DFT results

r2SCAN run on TaVGaC in P-6m2 finished: Ga 4p electron count per atom (filled states) = 2.2, Ga 4p-band center vs. E_F (occupied states) = -3.44 eV, C 2p electron count per atom (filled states) = 3.3, C 2p-band center vs. E_F (occupied states) = -4.91 eV
r2SCAN run on CeZnGa in P6_3/mmc, #194 finished: average Ce Bader charge = 1.36 e, average Zn Bader charge = -0.45 e, average Ga Bader charge = -0.92 e
r²SCAN+rVV10 run on CdInPuCl6 in P-31c finished: magnitude of the Pu spin magnetic moment with spin-orbit coupling = 4.55 Bohr magnetons, net μ_spin (SOC) = 4.86 μB per formula unit
r2SCAN run on InWO4F in C2/m, #12 finished: EFG tensor eigenvalue V_zz for In = 3.59 ×10²¹ V/m², asymmetry parameter η of the In EFG tensor = 0.17, size of the In NMR quadrupolar coupling C_Q = 67.0 MHz, highest NQR transition frequency for In = 11.1 MHz, EFG tensor eigenvalue V_zz for W = -4.05 ×10²¹ V/m², asymmetry parameter η of the W EFG tensor = 0.37